Calculated properties

According to DFT (PBEsol), LaScAl2O6 (space group P-3m1, No. 164) has a hole mass (harmonic mean over directions) of 1.657 m_e and a median energy of the optical transitions of 8.723 eV. According to DFT (PBEsol), Zr3GeO8 (space group I-42m, No. 121) (4.5 GPa) has a hole mass (harmonic mean over directions) of 1.842 m_e.